surface reaction CpH_ads → Cp_ads + H_ads on NiAl(100) with Al termination
functional: RPBE//rev-vdW-DF2
activation barrier from the adsorbed reactant: 1.08 eV
energy of the transition state relative to the gas-phase reactant: -0.52 eV